DFT results

| formula | symmetry | method | magnetic moment [Bohr magnetons per atom] |
|---|---|---|---|
| Li₂GeMoO₆ | R3 | r2SCAN | 0.0 |
| BaCaRh₂H₆ | P4mm | r2SCAN | 0.0 |
| Ti₂Au | I4/mmm | PBEsol | 0.0 |
| Tl3ScCl6 | P21/c | r2SCAN | 0.0 |
| PdGeS₃ | Pmma | r²SCAN+rVV10 | 0.0 |
| RbCu2TaS4 | Ama2 | r2SCAN | 0.0 |
| dilithium hexafluorozirconate | C2/c | r2SCAN | 0.0 |
| CaGaAl | Pnma | r2SCAN | 0.0 |